First-principles data

| crystal | space group | system | functional | remark | E$_f$ [eV] |
|---|---|---|---|---|---|
| SrAuBi | F$\bar{4}$3m, cubic | neutral antisite Bi on the Au sublattice (BiAu), 24-atom supercell, elemental reference states | PET-MAD-S 1.6 (machine-learned potential) | - | 1.52 |
| Zr2SnPtSe8 | P3m1 | neutral O interstitial, 36-atom cell, from the pure elements | rVV10 | - | -1.92 |
| Y2ScZr3N6 | C2/m | neutral N vacancy (site 2 of 2), 36-atom cell, from the pure elements | GGA-PBEsol | - | 3.77 |
| Cs$_2$HgClBr$_3$ | Immm, orthorhombic | neutral Cs vacancy (VCs), 35-atom supercell, elemental reference states | optPBE-vdW | doubtful: it includes the strain energy of another functional's geometry | 4.86 |
| Ti4TaV3Si8 | Pmm2 | neutral Ti vacancy (site 3 of 4), 32-atom cell, from the pure elements | OFR2 | doubtful: it includes the strain energy of another functional's geometry | 1.84 |
| TaW$_3$MoN$_5$ | P3m1, trigonal | neutral O interstitial (O$_{\mathrm{i}}$), 40-atom supercell, elemental reference states | r2SCAN+D3(BJ)-ATM | - | 3.79 |
| Hg$_3$Zn$_2$Se$_5$ | Cm, monoclinic | neutral Hg vacancy (VHg) (site 2 of 3), 30-atom supercell, elemental reference states | LDA | doubtful: it includes the strain energy of another functional's geometry | 2.36 |
| Ta$_2$NbB$_6$ | P$\bar{3}$1m, trigonal | neutral Ta vacancy (VTa), 27-atom supercell, elemental reference states | GGA-PBEsol | - | 1.37 |